First-principles data

Crystal  System  Theory  Remark  Result
N on O's site in amorphous In-Ga-Zn oxide (In:Ga:Zn = 2:3:1)  at an O site originally bonded to Ga at 1.94 Å, Ga at 2.06 Å, In at 2.23 Å, In at 2.37 Å  r2SCAN  a learned potential made the glass; not checked against measurements, and a related check on crystals missed; one site in one model  reaction energy of filling the O vacancy (negative if favourable) (from ½N2, charge 0 when empty and -1 when filled, Fermi level at the conduction band minimum) -0.47 eV; reaction energy of filling the O vacancy (negative if favourable) (from ½N2, charge +2 when empty and -1 when filled, Fermi level at the conduction band minimum) -0.02 eV
interstitial H at the (112)[1-10] symmetric tilt grain boundary in C11b MoSi2  1.22 solute atoms per nm²  r2SCAN  not checked against measurements  segregation energy from the same sort of site in bulk MoSi2 (negative if bound) (most stable site) -0.95 eV